First-principles data

* bixbyite In2O3 (Ia-3, No. 206): DFT (r2SCAN) magnetic moment 0.00 μB per atom
* RbMgSF (Cmcm, No. 63): r²SCAN+rVV10 volume 22.5 Å³ per atom